Computed values

We ran r2SCAN on La₄Cu₃Ge₂O₆ (P3̄m1, No. 164) and found that its theoretical band gap is 0.0 eV.